Calculated properties

When a shorted capacitor of wurtzite AlN (0001) between Pt(111) electrodes (8 cation planes thick, fcc Pt strained to fit the film, abrupt single-domain model, with 1/3 N removed and 1/3 O added for each outermost cation at its top interface) is calculated with TASK on r2SCAN+rVV10 geometries (remark: not checked against measurements; an electrode reconstructed), the difference in average electron barrier height of the two interfaces (polarization up minus down) is -0.42 eV.
We ran r2SCAN + T-matrix on interstitial Ni in AlSb in F-43m (neutral) (remark: not checked against measurements) and found that its f_res,min from the phonon scattering phase shifts, sharp or broad resonance is 1.8 THz.
We ran rev-vdW-DF2 on NHN adsorbed on Ir(100) (remark: this method missed its lab check) and found that its formation energy with NH3(g) and H2(g) as reference states is 0.74 eV.
We ran optB86b-vdW on r2SCAN geometries on Be diffusing by the vacancy mechanism in Mo3Si in #223 (replacing molybdenum, with a molybdenum-site vacancy as its partner) (remark: not checked against measurements) and found that its solute–vacancy binding enthalpy at 0 K (positive when the pair is bound) is 0.04 eV.
When molybdenum thermal ALD on the Mo(111) surface by alternating Mo(C6H6)2 and H2O pulses (doses: 10 Pa for 2 s then 100 Pa for 10 s, with 5 s purges) is calculated with a mean-field microkinetic model on optB88-vdW//rev-vdW-DF2 (worse than guessing on published processes) (remark: this model missed its lab check; the model has no sink for the precursor's carbon, so any that stays limits growth; saturation is unsure, as dense layers rebuild the surface; self-limited growth, with solid MoO2 favoured), the net Mo gain per ALD cycle at a substrate temperature of 200 °C is 0.94 atoms/nm² and the net Mo gain per ALD cycle at a substrate temperature of 300 °C is 1.6 atoms/nm².
We ran DFT (r2SCAN) on Ir_i in amorphous Y2O3 (E_F = E_g/2 above the VBM) (remark: not checked against measurements; a learned potential made the glass) and found that its most stable charge state is 1 e.
We ran DFT (r2SCAN) on an O atom (bonded to 1 In and 2 Ga at 1.85 to 2.09 Å) in amorphous In-Ga-Zn oxide (In:Ga:Zn = 3:2:1) (defect-free, quenched sample 8) (remark: such values missed their lab check; a learned potential made the glass) and found that its oxygen-17 quadrupolar coupling C_Q is 4.78 MHz and its EFG tensor asymmetry is 0.33.
We ran hybrid DFT (HSE06) on La incorporated on the Hf sublattice next to Y incorporated on the Zr sublattice (La_Hf–Y_Zr) in ordered Hf0.5Zr0.5O2 in #7 (ordered alloy, ground-state structure in each charge state) (remark: not checked against measurements) and found that its change in defect formation energy at -1.5% volumetric strain under hydrostatic deformation, charge state 0 is 426 meV, its change in defect formation energy at +1.5% volumetric strain under hydrostatic deformation, charge state 0 is -415 meV, its change in defect formation energy at -2% biaxial strain in the (001) plane for charge state 0 is 613 meV, its change in defect formation energy at +2% biaxial strain in the (001) plane for charge state 0 is -581 meV, its ΔE_f (q = 0) at -1% strain under uniaxial stress along [100] is 98 meV and its ΔE_f (q = 0) at +1% strain under uniaxial stress along [100] is -93 meV.
We ran r2SCAN+rVV10 on Bi incorporated on the Ge sublattice (Bi_Ge) in cristobalite-like GeSe2 in #122 and found that its Bader charge of the Bi atom in charge state +1 is 0.99 e, its Bader charge of the Bi atom in charge state 0 is 1.04 e and its Bader charge of the Bi atom in charge state -1 is 1.05 e.
We ran r2SCAN on HSE06 geometries on Al incorporated on the Si sublattice next to P incorporated on the Si sublattice (Al_Si–P_Si) in sinoite (Si2N2O) (charge -1, spin 1/2, about C1 symmetry, nucleus: P with 1 O at 1.61 Å and 3 N at 1.71 to 1.89 Å, part of the defect and with the most spin) (remark: this charge is never the stable one; the isotropic part lacks core polarization) and found that its isotropic ³¹P hyperfine coupling constant is 2834 MHz and its dipolar ³¹P hyperfine coupling T (A∥ = A_iso + 2T) is 116 MHz.
We ran hybrid DFT (HSE06) on interstitial Ni in α-Al2O3 in R-3c (charge +1, spin 1/2, about Ci symmetry, nucleus: Al with 6 O at 1.84 to 2.01 Å and 1 Ni at 2.18 Å, 2.18 Å from the atom with the most spin, mean of 2 alike) (remark: the isotropic part lacks core polarization) and found that its ²⁷Al principal hyperfine constant A_ii (smallest in magnitude) is -13.9 MHz, its principal ²⁷Al hyperfine coupling of second-largest magnitude is -16.5 MHz and its aluminum-27 A-tensor principal value with the largest magnitude is -16.7 MHz.
We ran HSE06 on r2SCAN geometries on germanium-doped AlSb (F-43m) with a dopant concentration of 5.4×10²⁰ atoms/cm³ (3.12% of the antimony replaced) (neutral dopants in a periodic supercell, lattice constants fixed at the undoped r2SCAN+rVV10 values, without SOC) (remark: this method missed its lab check) and found that its rigid-band optical mass of the undoped host at the same hole density is 0.413 m0 and its unscreened free-carrier plasma energy from rigid emptying of the undoped host's valence bands to the same hole concentration is 1.34 eV.
We ran G0W0@ωB97X-D3(BJ)//ωB97X-D3(BJ) on gaseous S(OH)(OEt) (name: ethoxo(hydroxo)sulfur) and found that its binding energy of occupied level 1, counted from the highest, with levels of like energy grouped is 9.0 eV, its binding energy of occupied level 2, counted from the highest, with levels of like energy grouped is 11.3 eV, its binding energy of occupied level 3, counted from the highest, with levels of like energy grouped is 11.9 eV, its binding energy of occupied level 4, counted from the highest, with levels of like energy grouped is 13.2 eV, its binding energy of occupied level 5, counted from the highest, with levels of like energy grouped is 13.4 eV and its binding energy of occupied level 6, counted from the highest, with levels of like energy grouped is 14.2 eV.
When In on Si's site next to interstitial Cr in diamond cubic Si in Fd-3m (charge 0, spin 5/2, about C3v symmetry, nucleus: Si with 3 Si at 2.33 to 2.37 Å, 1 In at 2.60 Å and 1 Cr at 2.81 Å, 2.81 Å from the atom with the most spin, mean of 3 alike) is calculated with hybrid DFT (HSE06) (remark: the isotropic part lacks core polarization), the ²⁹Si principal hyperfine coupling constant (smallest in magnitude) is 0.54 MHz, the middle principal silicon-29 HFC value by magnitude is 1.06 MHz and the silicon-29 hyperfine interaction along the principal axis of strongest coupling is -3.29 MHz.
We ran r2SCAN with HSE06 band edges + a polaron self-interaction correction on Gd incorporated on the Al sublattice (Gd_Al) in normal spinel MgAl2O4 (under the most favourable growth conditions for the dopant, Δμ_Gd = -1.38 eV and Δμ_Al = -0.2 eV relative to the elemental phases) (remark: not converged with the cell's size; the guest's 4f shell is frozen; not checked against measurements) and found that its E_f(q = +1, E_F = E_VBM) is 2.00 eV.
When the band of the Mo-C stretch of C bonded to Mo and O (one mode per cell) at the reacting site after the step Mo(CO)6 → Mo(CO)5* + CO on hydroxylated α-cristobalite SiO2(101) (single silanols, 4.9 OH/nm²) (1.6 nm² per periodic cell) is calculated with r2SCAN+rVV10 (remark: such values missed their lab check in r2SCAN+rVV10; the product may have lower forms), the band position (harmonic approximation) is 485 cm-1 and the harmonic frequency with H replaced by D is 485 cm-1.